Simulation summary

With r²SCAN+rVV10, we obtain for the band of the O-H stretch of OH bonded to Ge (4 modes per cell) on Ge(100)-(2×1):H,OH (one of each per dimer, OH at the same end of every dimer in a row) (simulation cell of 1.3 nm²) a mean length of the stretching bonds of 0.965 Å and a Cartesian force constant between the bond's two atoms (along the bond) of 48.8 eV/Å².
With rev-vdW-DF2, we obtain for the band of the antisymmetric C-H stretch of CH3 bonded to N (2 modes per cell) at the reacting site before the step NMe2* + H* → HNMe2 (earlier: HNMe2 dissociates at a bond to H) on bare Ru(0001) surface (simulation cell of 1.0 nm²) a mean length of the stretching bonds of 1.107 Å.
With r²SCAN+rVV10, we obtain for the band of the Si-H stretch of SiH bonded to Ru and three Si (one mode per cell) at the reacting site after the step Si-H* + RuCp2 → Si-Ru(C5H5)* + CpH on hydrogen-terminated silicon (100)-(2×1) with one hydrogen atom at each end of every dimer (simulation cell of 1.2 nm²) (remark: the product may have lower forms) a mean length of the stretching bonds of 1.513 Å and a Cartesian force constant between the bond's two atoms (along the bond) of 13.8 eV/Å².
With PBEsol, we obtain for the band of the antisymmetric C-H stretch of CH3 bonded to C (6 modes per cell) at the reacting site after the step N-H* + Hf(NEtMe)4 → N-Hf(NEtMe)3* + HNEtMe on (10-10) surface of AlN with one NH2 group bonded to each outermost aluminum and one hydrogen atom to each outermost nitrogen (simulation cell of 0.9 nm²) (remark: the product may have lower forms) a mean length of the stretching bonds of 1.104 Å.
With rev-vdW-DF2, we obtain for the band of the symmetric C-H stretch of CH2 bonded to C and N (one mode per cell) at the reacting site after the step Hf(NEtMe)4 → Hf(NEtMe)3* + NEtMe* on β-Si3N4(0001) with no adsorbed species (simulation cell of 1.5 nm²) (remark: the product may have lower forms) a mean length of the stretching bonds of 1.116 Å.
With PBEsol, we obtain for the band of the Si-H stretch of SiH bonded to two C and Si (one mode per cell) at the reacting site before the step C2H2(g) → C2H2* (at the two atoms of one dimer (bare Si and bare Si)) on otherwise H-covered 3C-SiC(001)-2×1 (simulation cell of 1.5 nm²) a mean length of the stretching bonds of 1.498 Å.
Calculations on the band of the S-H stretch of SH bonded to Hf (one mode per cell) at the reacting site after the step O-HfCl3* + H2S → O-HfCl2(SH)* + HCl (earlier: HfCl4 binds at O-H and loses Cl as HCl) on α-cristobalite SiO2(101) with 4.9 single silanols per nm² (1.6 nm² cell) with PBEsol (remark: the product may have lower forms) yield a mean length of the stretching bonds of 1.357 Å.
With rev-vdW-DF2, we obtain for the band of the O-H stretch of weakly hydrogen-bonded OH bonded to two Al and Hf (2 modes per cell) at the reacting site after the step O-H* + O-HfCl3* → (O)2HfCl2* + HCl (earlier: HfCl4 binds at O-H and loses Cl as HCl) on hydroxylated α-Al2O3(0001) slab bearing 15.3 bridging OH per square nanometer of surface (simulation cell of 1.4 nm²) (remark: the product may have lower forms) a mean length of the stretching bonds of 0.981 Å.
Calculations on the band of the antisymmetric C-H stretch of CH2 bonded to C and S (mixed with the antisymmetric C-H stretch of CH3 bonded to C; one mode per cell) at the reacting site after the step EtSH → SEt* + H* (EtSH dissociates at a bond to H) on bare Cu(111) (0.9 nm² cell) with rev-vdW-DF2 (remark: the product may have lower forms) yield a mean length of the stretching bonds of 1.102 Å.
With rev-vdW-DF2, we obtain for the band of the O-H stretch of hydrogen-bonded OH2 bonded to Ga (the 3rd highest in wavenumber of 5 such; one mode per cell) on GaN(0001) with 0.75 ML OH and 0.25 ML H2O on the top-layer Ga atoms (simulation cell of 1.0 nm²) (remark: the slab has an unscreened polarization field) a mean length of the stretching bonds of 1.025 Å.
Calculations on the band of the O-H stretch of hydrogen-bonded OH bonded to two Hf (the higher in wavenumber of 2 such; one mode per cell) at the reacting site after the step O-H* + Hf(OMe)4 → O-Hf(OMe)3* + MeOH on OH-covered monoclinic HfO2(-111) (2.3 terminal OH nm⁻², 2.3 bridging OH nm⁻²) (simulation cell of 1.3 nm²) with PBEsol (remark: the product may have lower forms) yield a mean length of the stretching bonds of 0.998 Å.
With PBEsol, we obtain for the band of the O-H stretch of hydrogen-bonded OH bonded to three Zn (4 modes per cell) on hydroxylated wz-ZnO(10-10) (surface densities in nm⁻²: terminal OH 3.0, bridging OH 3.0, H2O 3.0) (simulation cell of 1.3 nm²) a mean length of the stretching bonds of 1.024 Å.
Calculations on the band of the antisymmetric Si-Cl stretch of Cl bonded to Si (one mode per cell) at the reacting site after the step SiH2Cl2(g) → SiHCl2* + H* (at the two atoms of one dimer (bare Si and bare Si)) on clean Si0.25Ge0.75(001)-2×1 (simulation cell of 2.5 nm²) with r²SCAN+rVV10 (remark: the product may have lower forms) yield a mean length of the stretching bonds of 2.055 Å and a Cartesian force constant between the bond's two atoms (along the bond) of 14.5 eV/Å².
With PBEsol, we obtain for the band of the Mo-Cl stretch of Cl bonded to Mo (mixed with the skeletal bend at Mo bonded to Cl, two O and Si; one mode per cell) at the reacting site after the step Si-H* + MoO2Cl2 → Si-MoO2Cl* + HCl on H-terminated Si0.5Ge0.5(100)-(2×1) (one H per dimer atom) (simulation cell of 1.2 nm²) (remark: one random arrangement of the alloy; the product may have lower forms) a mean length of the stretching bonds of 2.258 Å.
With r²SCAN+rVV10, we obtain for the band of the Sn-F stretch of F bonded to Sn (6 modes per cell) on fluorinated rutile SnO2(110), with 4.7 terminal F and 4.7 bridging F per nm² (1.3 nm² cell) a mean length of the stretching bonds of 1.904 Å and a Cartesian force constant between the bond's two atoms (along the bond) of 23.2 eV/Å².